Calculated properties

We ran LDA on AlCr<sub>6</sub>Si in P4/mmm (remark: doubtful: it includes the strain energy of another functional's geometry) and found that its ΔE<sub>f</sub> is 0.07 eV/atom. We ran LDA on AlFeRu<sub>2</sub> in Fm-3m ((110) plane strained biaxially by -1.6%) (remark: not the ground state) and found that its cell volume per atom is 12.2 Å³ per atom. We ran r2SCAN+D3(BJ) on zinc(II) selenide (ZnSe) in P6<sub>3</sub>/mmc and found that its crystallographic density D<sub>x</sub> is 6.436 g/cm3, its mean nearest-neighbour (NN) spacing is 2.651 angstrom, its a-axis length is 3.756 angstrom, its c is 6.096 angstrom and its smallest separation between any zinc atom and another atom is 2.651 angstrom. As measured, ZnSe (phase not stated) has a density of 5.28 g/cm³ (4 K). We ran rVV10 on PbFeCu in P4/nmm (remark: doubtful) and found that its magneto-crystalline anisotropy energy per atom (positive values indicate an easy axis) is -0.044 meV per atom and its E<sub>MCA</sub>/V (easy axis positive) is -0.395 MJ/m³. When Ni<sub>3</sub>Mg<sub>2</sub>O<sub>8</sub> in C2/m is calculated with PBEsol, the ΔE<sub>f</sub> is -1.43 eV/atom. When C<sub>3</sub>H<sub>9</sub>ISn in P2<sub>1</sub>/m (at 3 GPa) is calculated with DD-r2SCANH, the calculated minimum direct band gap is 5.814 eV. When SnVS<sub>3</sub>Se in Ima2 ((001) plane strained biaxially by +2%) is calculated with HSE06 (remark: doubtful: the cells may be in different spin or electronic states, so their differences needn't come from the stated change), the mean density of states in a window of roughly ±0.4 eV centred on E<sub>F</sub> is 0.302 states/eV per atom, the spin polarisation near the Fermi level is 34.31 % and the highest spin moment of any atom is 1.466 μB. When hexagonal NaPuCO₅ in No. 194 (+3.6% biaxial strain in (11-20), no Poisson relaxation) is calculated with PET-OMat-S (machine-learned potential), the energy difference ΔE with respect to the unstrained lattice is 7.980 meV per atom and the average in-plane normal stress (+ tensile, − compressive) is 2.331 GPa.